Task: estimate the r2SCAN result for Al and Zn on each other's sites in orthorhombic Al1 N1 O1 Zn1 [Pmc2$_{1}$, orthorhombic] (charge: 0).
Answer: formation energy of a pair of neighbouring anti-site defects 0.71 eV

Q: What does r2SCAN give for N at the O position adjacent to Ge at the La position (NO–GeLa) in A-La$_{2}$O$_{3}$ (remark: the host may rearrange around Ge_La–N_O(-2); some electrons of Ge_La–N_O(-4) may be the host's own)?
A: The (2−/4−) charge transition level above the VBM is 3.88 eV.

Task: estimate the r2SCAN+U result for the (101) facet of tetragonal Ba2 Co1 O7 Si2 [P-42$_{1}$m, tetragonal] (top layer O (out of SiO$_{3}$), then Ba, SiO$_{2}$ (out of SiO$_{3}$) and Co).
Answer: outward relaxation of surface O atoms relative to the slab center -0.16 Å

Q: What does r2SCAN give for a neutral Hf monovacancy (VHf) in Heusler Co$_{2}$HfSn (Hf-rich regime) (remark: ends as Co on Hf's site beside a vacancy of Co)?
A: The formation energy before relaxation is 4.51 eV and the Δμ$_{tot}$ is 2 μB.

Q: What does HSE06 give for S at the P position adjacent to Cd at the Ga position (SP–CdGa) in zinc-blende GaP [F-43m, cubic]?
A: The pair binding energy (p-type limit, E$_{F}$ = E$_{v}$, positive if bound) is 0.72 eV, the pair binding energy (E$_{F}$ = E$_{v}$ + E$_{g}$/2, positive if bound) is 0.72 eV, the pair binding energy (n-type limit, E$_{F}$ = E$_{c}$, positive if bound) is 0.72 eV and the pair binding energy (neutral defects, positive if bound) is 2.96 eV.

Q: What does HSE06 give for the (001) facet of tetragonal O4 V1 Zr1 [I4$_{1}$/a, tetragonal] (top layer 2 O, then ZrV, from the bulk band edges)?
A: The CBM depth below vacuum is 4.41 eV.

Task: estimate the r2SCAN with HSE06 band edges result for I on Se's site in FeSbSe [P21/c].
Answer: N$_{unpaired}$ (q = +1) 0.00 and N$_{unpaired}$ (q = 0) 1

Q: What does r2SCAN give for a self-trapped electron in orthorhombic B5 I1 Mg8 N10 [Imma, orthorhombic] (remark: no self-trapped carrier was found)?
A: The self-trapping energy E$_{ST}$ is 0.00 eV.

Task: estimate the r2SCAN with HSE06 band edges result for O at the P position (OP) in chalcopyrite-type ZnGeP$_{2}$.
Answer: N$_{unpaired}$ (q = +1) 0.00, N$_{unpaired}$ (q = 0) 1 and N$_{unpaired}$ (q = -1) 0.00

Q: What does HSE06 give for Mg on Sc's site next to a vacancy of Sc in cubic Sc2O3 [Ia-3] (remark: Mg_Sc–v_Sc(-4) may not be converged)?
A: The (−/4−) charge transition level above the VBM is 2.16 eV and the (−/4−) charge transition level below the CBM is 3.54 eV.

Task: estimate the r2SCAN result for the (001) surface of La2Au4Zn3Al [P-4m2] (ending in half a plane of Au over Zn).
Answer: surface energy 1.10 J/m^2

Q: What does r2SCAN+rVV10 with HSE06 band edges give for F at the Se position (FSe) in Er$_{2}$MgSe$_{4}$ spinel (under the most favorable growth conditions for the defect)?
A: The formation energy at the VBM for charge state +1 is -0.71 eV and the formation energy at the VBM for charge state 0 is 1.44 eV.

Q: What does HSE06 give for the (021) facet of orthorhombic Ge1 Pt1 Se1 [Pca2$_{1}$, orthorhombic] (top layer Se, then Pt, Se, half a layer of Ge, Pt and Se, from the bulk band edges)?
A: The ionization potential (IP) is 5.48 eV.

Q: What does r2SCAN with HSE06 band edges give for a Cd antisite on the Ag site (CdAg) in orthorhombic Ag2 Cd1 Ge1 S4 [Pmn2$_{1}$, orthorhombic] (under the most favorable growth conditions for the defect) (remark: further charges may be stable)?
A: The formation energy at the VBM for charge state +1 is -0.76 eV, the formation energy at the VBM for charge state 0 is 0.97 eV and the formation energy at the VBM for charge state -1 is 3.12 eV.

Task: estimate the r2SCAN with HSE06 band edges result for the As self-interstitial ($\mathrm{As_{i}}$) in tetragonal As1 Cu1 Mg1 [P4/nmm, tetragonal] (under the most favorable growth conditions for the defect) (remark: further charges may be stable).
Answer: defect formation energy at mid-gap 3.12 eV

Q: What does r2SCAN+rVV10 give for the (10-12) facet of hexagonal Au1 Ba1 P1 [P6$_{3}$/mmc, hexagonal] (top layer AuP, then 2 Ba)?
A: The outward relaxation of surface Au atoms relative to the slab center is -0.29 Å and the outward relaxation of surface P atoms relative to the slab center is -0.19 Å.

Q: What does r2SCAN give for the (001) facet of orthorhombic Cu1 S1 Sc3 [Cmcm, orthorhombic] (top layer half a layer of ScCu, then Sc)?
A: The isotropic surface stress f (tensile positive) is 0.0 N/m.

Q: What does r2SCAN+rVV10 with HSE06 band edges give for F at the O position (FO) in monoclinic As2 O4 Zn1 [P2$_{1}$/c, monoclinic] (reduced coordinates (0.5, 0.24, 0.69), position 4e)?
A: The no-phonon line energy for hole trapping by the defect in charge state 0 is 3.06 eV, the reorganization energy for hole capture by the q = 0 defect is 1.27 eV, the average phonon energy ⟨ħω⟩ for hole trapping at a defect of charge 0 is 51 meV, the Huang–Rhys factor S (lower bound, hole capture, q = 0) is 24.6, the classical NMP hole-capture barrier (initial charge state 0) is 0.64 eV and the peak photon energy emitted if hole capture by the 0 charge state is radiative is 1.80 eV.

Q: What does r2SCAN give for the (001) facet of orthorhombic Ba1 Nb2 O6 [Pmma, orthorhombic] (top layer 2 O, then Nb$_{2}$O$_{2}$, from the bulk band edges)?
A: The ionization potential (IP) is 6.76 eV.

Q: What does r2SCAN give for the (10-10) facet of hexagonal As2 Au1 Ca2 Pd1 [P-6m2, hexagonal] (top layer half a layer of PdAs, then 2 Ca)?
A: The electron work function is 4.01 eV.

Task: estimate the HSE06 result for the (001) facet of monoclinic La1 O12 Y7 [C2/c, monoclinic] (top layer Y$_{4}$O$_{6}$, then O, from the bulk band edges).
Answer: ionization potential (IP) 5.80 eV

Task: estimate the r2SCAN result for a neutral O monovacancy (VO) in beta-BaB$_{4}$O$_{7}$ (Wyckoff 8d, x = 0.11, y = 0.61, z = 0.87, oxygen-rich growth).
Answer: formation enthalpy 6.41 eV

Task: estimate the r2SCAN result for the (001) facet of orthorhombic Cu1 Ge4 Hf2 [Cmcm, orthorhombic] (top layer Cu1 Ge4 Hf2, then Cu1 Ge4 Hf2).
Answer: outward relaxation of surface Hf atoms relative to the slab center -0.16 Å and outward relaxation of surface Cu atoms relative to the slab center -0.09 Å

Task: estimate the r2SCAN with HSE06 band edges result for Mg at the Dy position (MgDy) in monoclinic Dy2 O1 S2 [P2$_{1}$/c, monoclinic] (4e site at (0.08, 0.14, 0.32), most favorable growth conditions for the defect) (remark: further charges may be stable).
Answer: defect formation energy at mid-gap 0.51 eV

Q: What does HSE06 give for the (10-11) facet of rhombohedral As2 Hg1 K4 [R-3m, rhombohedral] (top layer K, then K and As, from the bulk band edges)?
A: The ionization potential (IP) is 2.58 eV.

Q: What does HSE06 give for the (110) surface of ZnIn2SnSb4 [I-42m] (ending in ZnSnSb2 over Sb, from the bulk band edges)?
A: The ionization potential (IP) is 4.84 eV.

Experiment gives Al2O3 (sapphire, R-3c) a defect level above the valence band of 0.7 eV (single crystal, for Mg, 220 to 300 K, acceptor, thermal energy to free trapped hole, compensated crystals after UV excitation, thermal recombination kinetics).
Q: What does HSE06 give for Mg at the Al position (MgAl) in α-Al$_{2}$O$_{3}$ [R-3c, rhombohedral] (remark: further charges may be stable)?
A: The (+/0) charge transition level above the VBM is 0.40 eV, the (+/0) charge transition level below the CBM is 7.69 eV, the (0/−) charge transition level above the VBM is 0.72 eV and the (0/−) charge transition level below the CBM is 7.38 eV.

Q: What does r2SCAN give for the (101) facet of rutile SnO$_{2}$ [P4$_{2}$/mnm, tetragonal] (top layer O, then Sn)?
A: The surface energy is 1.75 J/m^2.

Q: What does HSE06 give for O at the N position (ON) in monoclinic Ga7 N8 Sc1 [Cm, monoclinic] (2a (0.76, 0, 0.65))?
A: The (+/0) charge transition level above the VBM is 3.36 eV and the (+/0) charge transition level below the CBM is 0.03 eV.

Task: estimate the r2SCAN result for a random alloy of AgAl(S$_{0.896}$Se$_{0.104}$)$_{2}$ [I-42d, tetragonal].
Answer: E$_{f}$ -0.89 eV per atom

Q: What does r2SCAN+rVV10 with HSE06 band edges give for a S monovacancy (VS) in tetragonal As1 In1 S4 [I-4, tetragonal] (under the most favorable growth conditions for the defect)?
A: The defect formation energy at mid-gap is 1.03 eV.

Task: estimate the r2SCAN result for a random alloy of La$_{0.7}$Ca$_{0.3}$Mg$_{2}$Ni$_{9}$ [R-3m, rhombohedral].
Answer: E$_{f}$ -0.17 eV per atom